We ran hybrid DFT (HSE06) on the point defect B_{Si} in CdSiP2 chalcopyrite (B doping level: 10%) and found that its calculated widest gap near the Fermi level is 1.847 eV and its calculated gap between filled and empty levels is 0.000 eV. In experiments on undoped CdSiP2 (I-42d), the band gap is 2.2 eV.
When the point defect Si_{P} (site 2 of 5) in In5AlP5Sb (P3m1) (1 out of 15) is calculated with hybrid DFT (HSE06) (remark: doubtful: it includes the strain energy of another functional's geometry), the substitution energy is 1.7 eV.
We ran PET-OMat-S (machine-learned potential) on Ca2IrZn6 (P-3m1) and found that its volume is 18 Å³/atom.
We ran PET-OMat-S (machine-learned potential) on Sc2SnN (P63/mmc) and found that its lowest optical phonon at the zone centre (negative if imaginary) is 61.30 cm⁻¹.
When the point defect Ge_{Al} in Cr4AlB6 MAB phase (1 out of 4) is calculated with HISS, the density of states within about 0.4 eV of the Fermi level is 0.224 states/eV per atom.
When a Hf3Se4(110) slab (C2/m) (slab thickness = 13.7 Å) is calculated with rev-vdW-DF2 (remark: doubtful: it includes the strain energy of another functional's geometry), the surface energy is 1.0 J/m2.
When a Mo2C(010) slab (Pnnm) (slab thickness = 7.8 Å) is calculated with DFT (r2SCAN), the work function is 3.7 eV. Measurements on Mo2C (phase not stated) find a work function of 4.74 eV.
When Pt2AgGe (C2/m) is calculated with PET-OMAD-S (machine-learned potential), the volume is 16 Å³/atom.
When the point defect Te_{S}^× (site 2 of 4) in In3GaS4Te2 (Cm) (30-atom host supercell) is calculated with hybrid DFT (HSE06), the density of states within about 0.4 eV of the Fermi level is 0.026 states/eV per atom.
We ran DFT (r2SCAN) on a PbO2(100) slab (Pnma) (slab thickness = 16.3 Å) and found that its density of states within about 0.2 eV of the Fermi level is 0.101 states/eV per atom.
When the point defect Pd_{Si} (6-fold site) in spinel Si3N4 (Pd doping level: 16.7%) is calculated with CAM-B3LYP+SOC, the calculated widest gap near the Fermi level is 5.449 eV and the calculated gap between filled and empty levels is 5.449 eV. Experiment gives undoped Si3N4 (c (cubic), Fd-3m) a band gap of 4.8 eV.
When ZnIn2SiN4 (Fmm2) is calculated with HSEsol, the calculated band gap is 2.1 eV.
We ran hybrid DFT (HSE06) on the point defect Bi_{Te} (site 5 of 7) in Cd5Zn2Te7 (R3m) (1 out of 21) and found that its calculated gap between filled and empty levels is 0.000 eV.
We ran DFT (r2SCAN) on the point defect Sb_{Mo} in Na2CrMoO4 (P2/m) (1 out of 4) (remark: doubtful) and found that its largest spin moment on one atom is 2.619 μB.
When the point defect Pb_{In} (site 2 of 7) in In7P6As (R3m) (1 out of 21) is calculated with DFT (LDA) (remark: doubtful), the net spin moment of the cell is 0.037 μB and the largest spin moment on one atom is 0.008 μB.
We ran DFT (LDA) on L12 MnPt3 (Pm-3m) (remark: doubtful) and found that its spin polarisation near the Fermi level is 44.20 %.
We ran PBEsol+DMFT on a neutral Mn-on-Zr antisite in CuMnZrS4 (Imma) (28-atom cell) and found that its largest lasting moment of a d shell in the paramagnet is 3.887 μB and its largest instantaneous moment of a d shell is 4.021 μB.
When the point defect V_{Cl}^× in Cs2LuAgCl6 (Fm-3m) (40-atom host supercell) is calculated with DFT (r2SCAN), the net spin moment of the cell is 1 μB and the largest spin moment on one atom is 0.347 μB.
When a SrMgPd2Ga(100) slab (I-4m2) (slab thickness = 4.2 Å) is calculated with DFT (LDA) (remark: doubtful), the density of states within about 0.2 eV of the Fermi level is 0.458 states/eV per atom.
When the point defect Gd_{Ti} in anatase TiO2 (1 out of 10) is calculated with DFT-PBEsol, the net spin moment of the cell is 6 μB and the largest spin moment on one atom is 6.729 μB.
We ran vdW-DF-C09 on a LiTaIrAl(110) slab (F-43m) (slab thickness = 10.8 Å) and found that its work function is 3.5 eV.
When YIrPtSi2 (P4/nmm) is calculated with DFT (r2SCAN), the energy of formation is -1.2 eV/atom.
When a NaO(010) slab (Immm) (slab thickness = 14.5 Å) is calculated with DFT-PBEsol, the electron affinity is 2.2 eV.
We ran HISS on the point defect Sb_{Ge} in SrMgIrGe2 (I-4m2) (1 out of 10) and found that its density of states within about 0.4 eV of the Fermi level is 0.400 states/eV per atom.